formula, symmetry, system, functional, remark, magnetization M [Bohr magnetons per atom]
rhombohedral Co2Cu5Al, "R-3m, rhombohedral", "+1.5% [0001] uniaxial strain, lateral dimensions fixed", GGA-PBEsol, -, 0.39
trigonal AuAgCo6In4, "P3m1, trigonal", -, vdW-DF2, -, 0.56
HfMn2Hg3, P4/mmm, -, HSE03, -, 0.00
MnTe, I-4m2, -, HSE12s, -, 0.00
rhombohedral Ba3NiO4, "R-3c, rhombohedral", +2% axial strain in the [0001] direction, HSE06, -, 0.25
orthorhombic LiNi5, "Cmmm, orthorhombic", -, MS0, -, 0.55
rhombohedral MnGaSbS, "R3m, rhombohedral", -, WC, not the ground state, 1.24
orthorhombic FeCuSi, "Cmcm, orthorhombic", at p = 8 GPa, HISS, -, 0.00